Calculated properties

| Crystal | Symmetry | experimental value | Theory | Result |
|---|---|---|---|---|
| Sn5C3 | #215 | - | PBEsol | heat of formation 0.95 eV/atom |
| Y2O3 (yttrium oxide) | #167 | Y2O3 (Ia-3): static permittivity = 15 (gate dielectric) | PBE | total (electronic + ionic) dielectric constant 16.8 |